Computed values

1. PbSbAsO6 in #149: DFT-LDA (remark: doubtful: it includes the strain energy of another functional's geometry) energy of mixing from PbSb2O6 and PbAs2O6 in the P-31m structure 12.98 meV/atom